Computed values

## InSb:Te (F-43m, N_Te = 4.5×10²⁰ cm⁻³, 3.12% of Sb sites), without spin-orbit coupling, r2SCAN+rVV10 cell size and shape kept as before doping, periodically spaced neutral dopants
TASK on r2SCAN geometries results
remark: not checked against measurements; the sampled k-points may miss some valleys
Fermi level relative to the conduction band minimum: 0.995 eV

## CdSe:Ga (wurtzite, P6₃mc) with Ga replacing 2.78% of the Cd atoms (4.9×10²⁰ cm⁻³), without spin-orbit coupling, r2SCAN+rVV10 cell size and shape kept as before doping, periodically spaced neutral dopants
LAK on r2SCAN geometries results
remark: not checked against measurements
Fermi level relative to the conduction band minimum: 0.972 eV